First-principles data

r2SCAN predicts that a Zr2ScN2(103) slab [Immm, #71] has a work function of 2.90 eV.
r2SCAN+rVV10 gives HgP2 [P63/mmc] a crystallographic density D_x of 6.46 g/cm3, a formation energy ΔE_cp relative to the most competing phases of 38 meV/atom and a cohesion energy of 2.57 eV per atom.
r2SCAN gives ScO [Pmmn, #59] a bulk modulus B_0 of 135 GPa.
r2SCAN+rVV10 predicts that Al4SbAs3 [P-43m] has a crystallographic density D_x of 3.89 g/cm3, a formation energy ΔE_cp relative to the most competing phases of 30 meV/atom and a cohesion energy of 3.85 eV per atom.
r2SCAN gives a Cu3La4O4S4(112) slab [I-42m, #121] a γ_surf of 0.81 J m-2.
r2SCAN0 gives TaDy3O7 [C2221, #20] a crystallographic density D_x of 9.00 g/cm3 and a formation energy ΔE_cp relative to the most competing phases of -15 meV/atom.
r2SCAN gives LaPdGa6 [P4/mmm] a root mean square Fermi velocity of 7.56 10⁵ m/s, an a-axis plasma frequency of 5.25 eV, an ω_p,b of 5.25 eV and a ħω_p,c of 3.45 eV.
r2SCAN gives a Pd9Mn2Ta(118) slab [I4/mmm, #139] a γ_surf of 1.65 J m-2.